compound, space group, method, remark, result, experiment
Li2BaSiTe4, I-42m, HSE06, -, computed direct band gap 1.36 eV, -
monoclinic Cu2Ta2Nb2O11, "C2/c, No. 15", r2SCAN+U, -, computed direct band gap 1.74 eV, -
rhombohedral CsZnScS3, "R3m, No. 160", HSE06, -, computed direct band gap 3.40 eV, -
monoclinic Ca4Tm9H4O8F15, "P21/m, No. 11", HSE06, 4f levels left out, computed direct band gap 5.29 eV; computed band gap in the presence of spin-orbit coupling 4.90 eV, -
Ag2Hg5GeS8, I-4m2, HSE06, -, computed direct band gap 0.68 eV, -
cubic TaCoSi, "F-43m, No. 216", HSE06, -, computed direct band gap 2.28 eV, -
trigonal Mg3Nb6O11, "P-3m1, No. 164", HSE06, -, computed direct band gap 1.69 eV, -
orthorhombic Rb9In4As7, "Cmce, No. 64", HSE06, -, computed direct band gap 1.06 eV, -
tetragonal Pt2ThS4, "I41/a, No. 88", r2SCAN+D4, -, computed direct band gap 1.26 eV, -
pyrochlore lanthanum stannate, -, HSE06, -, computed direct band gap 4.40 eV; computed band gap in the presence of spin-orbit coupling 4.39 eV, "band gap = 4.5 eV (pyrochlore), optical gap = 3.93 eV (cubic, hydrothermal powder, 13 nm crystallites, from absorption edge, UV-vis diffuse reflectance)"
tetragonal Be5NiTe6, "P42/mmc, No. 131", HSE06, -, computed direct band gap 2.10 eV, -
CaCuP, P63/mmc, HSE06, -, computed direct band gap 1.35 eV, -